We ran HSEsol on ordered Mg₀.₇₅Hg₀.₂₅Te in P-43m and found that its E_f is -0.8 eV atom⁻¹.

We ran HSE06 on AlAsO₄ in I4₁md and found that its E_f is -2.0 eV atom⁻¹. Measurements on AlAsO4 (P3121) find a formation enthalpy of -1431.1 kJ/mol (298.15 K).

We ran r2SCAN+rVV10 on Ta2W3Ge2Si8 in C2 and found that its E_f is -0.2 eV atom⁻¹.

When Li2In3Sn3 in R-3m is calculated with r²SCAN, the E_f is -0.2 eV atom⁻¹.

We ran r²SCAN on Al₂F₇Ga in Pmc2₁ and found that its E_f is -3.5 eV atom⁻¹.

We ran r²SCAN on C₃MoZr₂ in P6₃/mmc and found that its E_f is -0.7 eV atom⁻¹.

When AlGaN₄SiZn in I-4 is calculated with HSE06, the E_f is -0.9 eV atom⁻¹.

We ran r2SCAN+rVV10 on PtSe₆V₂ in C2/m and found that its E_f is -0.6 eV atom⁻¹.

When Rh5Ga5Sb in P3m1 is calculated with r2SCAN+rVV10, the E_f is -0.6 eV atom⁻¹.

When SrLa2Si2S2 in R-3m is calculated with PBEsol, the E_f is -1.6 eV atom⁻¹.

We ran r2SCAN+U on CuLaO₃ in Pnma and found that its E_f is -2.2 eV atom⁻¹.

We ran r2SCAN+rVV10 on TaAu3 in I4/mmm and found that its E_f is 0.0 eV atom⁻¹.

When CsCuO in Ibca is calculated with r2SCAN+U, the E_f is -1.1 eV atom⁻¹.

We ran r²SCAN on S₈Ta₅ in P6₃/mmc and found that its E_f is -1.2 eV atom⁻¹.

We ran r²SCAN on Ga₈Mg₂Ni₉ in R-3m and found that its E_f is -0.4 eV atom⁻¹.

We ran r²SCAN on Bi₂DyIO₄ in P4/mmm and found that its E_f is -2.1 eV atom⁻¹.

When Bi₆PoTe₂ in P-3m1 is calculated with r2SCAN+D4, the E_f is 0.0 eV atom⁻¹.

When Cs₂N₄ReSm in Pmn2₁ is calculated with r²SCAN, the E_f is -0.8 eV atom⁻¹.

We ran r²SCAN on Zn(OH)₂·H₂O in P1 and found that its E_f is -1.2 eV atom⁻¹.

When Ir₆TaV in Fm-3m is calculated with r²SCAN, the E_f is -0.6 eV atom⁻¹.

We ran r2SCAN+rVV10 on AsSbSn in P4/nmm and found that its E_f is 0.0 eV atom⁻¹.

When CN₂NbTi₂ in P6₃mc is calculated with r²SCAN, the E_f is -1.5 eV atom⁻¹.

When Ag₂Al₃Ca in P6/mmm is calculated with r2SCAN+rVV10, the E_f is -0.3 eV atom⁻¹.

We ran r²SCAN on Y2ThRu6 in C2/c and found that its E_f is -0.3 eV atom⁻¹.